crystal & space group & functional & result \\
\hline
CaCu6Ga2 & P4/mmm & r2SCAN meta-GGA & electronic density of states at the Fermi level N(E$_F$) 0.34 per eV per atom \\
CsLi$_7$O$_{14}$P$_4$ & P-1 & r2SCAN meta-GGA & effective electron mass at 18° to the a direction 0.53 m_0; electron effective mass m$_e$* (21° off the b-axis) 0.65 m_0; electron mass 18° off the [1−11] direction 0.68 m_0 \\